Q: What does HSE06 give for interstitial C in 4H-CSi (4H polytype, charge -1, spin 1/2, about Cs symmetry, nucleus: C with 1 C at 1.43 Å and 3 Si at 1.78 to 2.03 Å, part of the defect, 1.43 Å from the atom with the most spin)?
A: The principal ¹³C hyperfine coupling constant of smallest magnitude is 16.2 MHz, the ¹³C hyperfine principal value A2 (intermediate in magnitude) is -16.5 MHz, the largest-magnitude principal value of the ¹³C hyperfine tensor is -19.2 MHz and the core contribution to A_iso(¹³C) is -11.4 MHz.